Simulation summary

## isolated slab with 8 metal-atom layers built from bulk non-polar Pbcn HfO2 in the (011) orientation, reference cell for hkl: 4.9 × 5.7 × 5.2 Å, adsorbate loading per face: 3 H2O per 38 Å²
r²SCAN+rVV10 results
remark: not checked against measurements
surface stress f along the 4.90 Å cell axis (f > 0 for tension): 1.07 N/m
surface stress component perpendicular to the 4.90 Å axis (positive in tension): 0.61 N/m
magnitude of the surface shear stress along the 4.90 Å cell edge: 0.00 N/m

## BN (space group F-43m), interstitial H, net spin 1 μB at charge 0 and 0 μB at charge -1, in a metastable form at charge 0
DFT (r2SCAN) results
remark: such values missed their lab check
Franck–Condon shift dFC in charge state 0, from the geometry of charge state -1: 1.65 eV
mean number of phonons emitted (Huang–Rhys factor) on relaxing in charge state 0 from the charge -1 geometry: 15
ħΩ (charge 0, 0/-1 configuration coordinate): 106 meV
Franck–Condon shift dFC in charge state -1, from the geometry of charge state 0: 1.06 eV
mean number of phonons emitted (Huang–Rhys factor) on relaxing in charge state -1 from the charge 0 geometry: 10
ħΩ (charge -1, 0/-1 configuration coordinate): 98 meV

## Ti substituting for Ni at the Σ3 (111)[1-10] symmetric tilt grain boundary in CsCl-type NiAl, with 3.52 solute atoms per square nanometre
r²SCAN + Landauer transport results
remark: this method missed its lab check on pure metals' clean boundaries; the solute changed the boundary's structure; may not be converged
solute-induced increase in specific grain boundary resistance: 0.98 fΩ m²
areal resistance: 1.68 fΩ m²
mean reflection coefficient for electrons: 64.5 %
G/A (Landauer): 0.3837 ×10¹⁵ S/m²

## CuAl (space group C2/m, no. 12), interstitial chlorine atom, one host Cu atom dislodged from its regular site, lattice angle β of 125°
DFT (r2SCAN) results
remark: not checked against measurements; a lower pair with a displaced host atom isn't counted
formation energy relative to the most stable Cl site in the extreme Cu-rich limit, where a native defect has zero formation energy: 0.50 eV
formation energy relative to the most stable Cl site in the extreme Al-rich limit, where a native defect has zero formation energy: 0.66 eV
defect formation energy relative to the lowest-energy Cl site, with chemical potentials halfway between their extremes: 0.43 eV

## Mn_3 adsorbed on TMS-functionalized α-cristobalite SiO2(101) (2.4 O-TMS and 2.4 OH groups per nm²)
r²SCAN+rVV10 results
remark: this method missed its lab check; reactions weren't searched for, so a lower one may exist
ΔE (surface-bond-breaking vs lowest-energy intact configuration): -3.76 eV

## the reaction HCOOH* → COOH* + H* on Rh(111) precovered with 2.5 Me-amd per nm², 1.57 nm² cell, Me-amd: N,N'-dimethylacetamidinate
harmonic transition-state theory on RPBE//rev-vdW-DF2 results
remark: the barrier may be too high, as the path starts above the reactants' lowest state
log10 of the rate constant of the forward reaction in s⁻¹ at 200 °C: 2.2
log10 of the rate constant of the forward reaction in s⁻¹ at 300 °C: 3.8
log10 of the rate constant of the forward reaction in s⁻¹ at 400 °C: 4.9
lg(k_rev/s⁻¹) at 300 °C, site-normalised, unit coverages: 3.4

## a-InGaO (In:Ga = 1:2), Ga atom (bonded to 4 O; 3.05 Å from the defect) at interstitial H (charge -1; as H on metal; nearest metals In at 1.8 Å, In at 1.9 Å, Ga at 2.6 Å, Ga at 3.0 Å and Ga at 3.1 Å)
DFT (r2SCAN) results
remark: not checked against measurements; a learned potential made the glass; usually not the lowest form at this charge; includes a lasting rearrangement of the glass; without the cell's charged background, about 0.2 eV higher per unit of positive charge; with the core hole its sign may differ
Ga 1s binding energy shift without final-state effects, relative to the Ga average in the defect-free film: -0.22 eV
initial-state chemical shift of the Ga 1s XPS binding energy from the same atom's defect-free value: -0.34 eV

## β-Si3N4(0001) with 6.0 × 10¹⁴ NH2/cm² and 6.0 × 10¹⁴ NH/cm², etch step (*N)2(*NH)Si(OCH3) + HF(g) + H2O(g) → (*N)2SiF(OCH3)···*NH2 + H2O(g) (HF adding across the Si-N back bond (to *NH), with H2O as the proton's relay), cell area 1.50 nm²
r²SCAN+rVV10 results
remark: this method missed its lab check on barriers
energy barrier from the adsorbed reactants to the transition state: 1.25 eV
effective barrier (largest energy rise from an earlier to a later state along the pathway, including desorption): 1.67 eV